First-principles data

Compound  System  Theory  Remark  E^f (q = -1) [eV]
chlorine interstitial (Cl_i) in a-In-Ga-Zn-O with In:Ga:Zn = 5:1:3  at a site where it relaxes in charge state -1 to a chloride ion with Cl–In bond lengths of 2.75, 2.77 and 2.81 Å, Fermi level at the CBM, relative to ½Cl₂  HSE06 (relaxed in HSE06)  a learned potential made the glass; not checked against measurements; one site in one model; includes a lasting rearrangement of the glass  -1.42